DFT results

We ran r²SCAN molecular dynamics on the recoil ejection of Hf from the surface of hydroxylated monoclinic HfO2(-111), with 2.3 terminal OH, 2.3 bridging OH and 2.3 H2O per nm² (1.31 nm² slab at 0 K, Hf launched along the outward normal from 2.31 Å below the top atom, 6 bonds to substrate O) (remark: not checked against measurements; may be off, as the trajectory didn't conserve energy well) and found that its estimated outward kinetic energy E<sub>k</sub> retained by HfO(OH)<sub>2</sub> after ejection by a recoil of 20.85 eV is 0.61 eV.